Calculated properties

[DFT-r2SCAN] GdLu7O12 (I212121): dNN(Lu–O) = 2.19 Å, dNN(Gd–O) = 2.26 Å
[r2SCAN+rVV10] FrVS2 (C2/c): dNN(V–S) = 2.23 Å, dNN(Fr–S) = 3.63 Å
[DFT-r2SCAN] La12Co2Ir5 (C2/m): dNN(La–Co) = 2.64 Å, dNN(La–Ir) = 2.71 Å
[r2SCAN+rVV10] In11Se16 (P-4m2): dNN(In–Se) = 2.60 Å
[DFT-r2SCAN] Rh3TlSnS2 (R-3m): dNN(Rh–S) = 2.30 Å, dNN(Rh–Sn) = 2.82 Å, dNN(Rh–Tl) = 2.83 Å
[DFT-r2SCAN] ZrRh5Ga4 (P4/mmm): dNN(Rh–Ga) = 2.56 Å, dNN(Zr–Rh) = 2.88 Å
[r2SCAN+rVV10] C8H16BaN4O9S2 (P-1): dNN(Ba–O) = 2.72 Å
[r2SCAN+U] Zn2FeTeO6 (P1): dNN(Te–O) = 1.92 Å, dNN(Zn–O) = 1.97 Å, dNN(Fe–O) = 2.02 Å
[DFT-r2SCAN] La2PdIn2 (C2/m): dNN(Pd–In) = 2.73 Å, dNN(La–Pd) = 3.01 Å
[DFT-r2SCAN] Ti4Ru3Pd (Pmmm): dNN(Ti–Ru) = 2.61 Å, dNN(Ti–Pd) = 2.68 Å
[DFT-r2SCAN] Cs2(PF6)I (R-3m): dNN(P–F) = 1.62 Å, dNN(Cs–F) = 3.19 Å, dNN(Cs–I) = 3.92 Å
[DFT-r2SCAN] ordered AuGa0.5Al0.5 (P21/c): dNN(Au–Al) = 2.55 Å, dNN(Au–Ga) = 2.55 Å
[DFT-r2SCAN] LaPt5Si2 (Immm): dNN(Pt–Si) = 2.35 Å, dNN(La–Si) = 3.20 Å
[r2SCAN+rVV10] MgGa2I8 (C2/m): dNN(Ga–I) = 2.51 Å, dNN(Mg–I) = 2.90 Å
[DFT-r2SCAN] Ca2RuIr3Si4 (P-4m2): dNN(Ir–Si) = 2.39 Å, dNN(Ru–Si) = 2.39 Å, dNN(Ca–Ru) = 3.17 Å
[DFT-r2SCAN] Ag3RhF7 (Cm): dNN(Rh–F) = 1.94 Å, dNN(Ag–F) = 2.15 Å
[r2SCAN+U] Sr8Fe2Ru2O13 (C2/m): dNN(Fe–O) = 1.85 Å, dNN(Ru–O) = 1.90 Å, dNN(Sr–O) = 2.47 Å
[DFT-r2SCAN] PaAsSe (I4/mmm): nearest-neighbour spacing d(As–As) = 2.87 Å, dNN(Pa–As) = 2.94 Å, dNN(Pa–Se) = 3.01 Å
[r2SCAN+U] KVHBP2O9 (P-1): dNN(H–O) = 0.97 Å, dNN(B–O) = 1.45 Å, dNN(P–O) = 1.51 Å, dNN(V–O) = 1.96 Å, dNN(K–O) = 2.79 Å
[DFT-r2SCAN] In2Ga9Al (P4/mmm): dNN(Ga–Al) = 2.72 Å, nearest-neighbour spacing d(Ga–Ga) = 2.72 Å, dNN(In–Ga) = 3.00 Å
[DFT-r2SCAN] NbVW (Imma): nearest-neighbour spacing d(V–V) = 2.56 Å, dNN(V–W) = 2.58 Å, dNN(Nb–W) = 3.02 Å
[r2SCAN+U] ScCr2VO6 (R3): dNN(Cr–O) = 1.97 Å, dNN(V–O) = 2.00 Å, dNN(Sc–O) = 2.03 Å
[DFT-r2SCAN] CdZr4(PO4)6 (R-3): dNN(P–O) = 1.52 Å, dNN(Zr–O) = 2.01 Å, dNN(Cd–O) = 2.37 Å
[DFT-r2SCAN] BaLaCu2Si2 (P-3m1): dNN(Cu–Si) = 2.42 Å, dNN(La–Si) = 3.21 Å, dNN(Ba–Cu) = 3.47 Å
[DFT-r2SCAN] Sr2YScS4 (P2/m): dNN(Sc–S) = 2.70 Å, dNN(Y–S) = 2.76 Å, dNN(Sr–S) = 2.92 Å
[DFT-r2SCAN] CoTiS2 (Pnma): dNN(Co–S) = 2.15 Å, dNN(Ti–S) = 2.39 Å
[DFT-r2SCAN] CdMo6Se8 (R-3): dNN(Mo–Se) = 2.53 Å, dNN(Cd–Se) = 2.58 Å
[r2SCAN+rVV10] C12H23N2P (Cmc21): dNN(H–N) = 1.02 Å, dNN(C–H) = 1.08 Å, dNN(C–N) = 1.17 Å, nearest-neighbour spacing d(C–C) = 1.37 Å, dNN(P–N) = 1.73 Å
[DFT-r2SCAN] ordered Mg2Ga0.5Al0.5 (Amm2): nearest-neighbour spacing d(Mg–Mg) = 2.96 Å, dNN(Mg–Ga) = 2.97 Å, dNN(Mg–Al) = 2.98 Å
[r2SCAN+U] Ba2AmMoO6 (C2/m): dNN(Mo–O) = 1.93 Å, dNN(Am–O) = 2.23 Å, dNN(Ba–O) = 2.80 Å
[DFT-r2SCAN] YAuSe2 (Ima2): dNN(Au–Se) = 2.50 Å, dNN(Y–Se) = 2.81 Å
[r2SCAN+U] CsK2NpCl6 (P21/c): dNN(Np–Cl) = 2.75 Å, dNN(K–Cl) = 3.11 Å, dNN(Cs–Cl) = 3.39 Å